Computed values

trigonal Zn₂AuRe₂SbO₁₄ (#163) by HSE06 => computed E_gap with SO coupling 3.33 eV